Computed values

[PBEsol] Cs3RbLi2In2Br12 (R3m): volume = 32 Å³/atom
[LDA] chalcopyrite CuGaSe₂: lowest optical phonon at the zone centre (negative if imaginary) = 67.98 cm⁻¹
[PBEsol] NbOTe (Pmn2₁): volume = 18 Å³/atom
[PBE] tantalum vanadium carbide (TaVC₂) (P6₃mc), 5 GPa: computed band gap = 0.0 eV
[r²SCAN+D4] In3Sb2As (C222) (remark: doubtful: it includes the strain energy of another functional's geometry): energy of formation = -0.2 eV/atom
[rev-vdW-DF2] Sn5Cu3O8 (P4mm): volume = 17 Å³/atom
[HSE06] MnCd2S3 (I-4m2), on the lattice of MnHg2S3: largest spin moment on one atom = 4.207 μB
[LDA] Ni₈Ge₃Si (Pmm2), under uniaxial strain of +0.75% in the [010] direction: density of states within about 0.4 eV of the Fermi level = 0.560 states/eV per atom
[optB86b-vdW] RbWN2F (P4/mmm): density of states within about 0.2 eV of the Fermi level = 0.331 states/eV per atom
[LDA] titanium gallium carbide (Ti₂Ga₆C) (Fm-3m) (remark: doubtful: it includes the strain energy of another functional's geometry): energy of formation = 0.2 eV/atom
[WC] La₂GeSiO₇ (Cm): energy of formation = -3.0 eV/atom
[LDA] SbFeO3 (P4mm): mean electron mass = 2.90 m_e